First-principles data

1. H interstitial near where Al₂O₃ meets the (110) face of In₀.₅Ga₀.₅As, 0.2 Å into the amorphous Al2O3 from interface 2, the lower (110) face of In0.5Ga0.5As against Al2O3, bonded to 1 As at charge +1, bonded to 1 Al + 1 Ga at charge -1: HSE06 (remark: one site in one model; one charge is only metastable; the H stays a proton, with its electrons on the stack's own atoms; this method missed its lab check) thermodynamic charge transition level ε(+1/0) referenced to the In₀.₅Ga₀.₅As valence band maximum 1.14 eV, depth of the (+1/0) level below the In₀.₅Ga₀.₅As conduction band minimum -0.62 eV, thermodynamic charge-state transition energy (+1/0) measured from the valence band top of amorphous Al₂O₃ 4.43 eV, (+1/0) charge transition level below the CBM of amorphous Al₂O₃ 1.01 eV